First-principles data

vdW-DF3-opt1 gives Kr in Im-3m a structural energy difference ΔE relative to the fcc phase of 6.98 meV per atom.